| formula | symmetry | system | method | calculated electronic band gap [eV] |
|---|---|---|---|---|
| As₄CdMgSi₂ | #82 | uniaxial strain ∥ [110]: -2.4% | PBE0-1/3 | 3.05 |
| HfTaV₄ | #216 | - | r²SCAN+D3(BJ)-ATM | 0.00 |